Calculated properties

## rhombohedral Mg3ZnSe2Te2 in #160
r2SCAN meta-GGA results
formation energy: -1.12 eV/atom

## hexagonal Al2O3 in #194
r2SCAN meta-GGA results
lowest optical phonon at the zone centre (negative if imaginary): 159.1 cm⁻¹
mean lattice thermal conductivity at 300 K: 15.57 W/(m K)
lattice thermal conductivity across the c axis at 300 K: 15.16 W/(m K)
lattice thermal conductivity along the c axis at 300 K: 16.39 W/(m K)
mean lattice thermal conductivity at 300 K with a single isotope of each element: 15.58 W/(m K)
experiment: Al2O3 (corundum, R-3c): thermal conductivity 0.3 W/(cm K), or 30 W/(m K) (in the basal plane, 298 K); Al2O3 (phase not stated): thermal conductivity 30 W/(m K) (298 K, bulk); Al2O3 (α, corundum, R-3c): thermal conductivity 33 W/(m K) (single crystal, along c, undoped)

## orthorhombic Al2BAs2Sb in #44
DFT (PBEsol) results
bulk modulus: 80 GPa

## rhombohedral RbMoF6 in #148
TASK results
magnetic moment: 0.12 μB/atom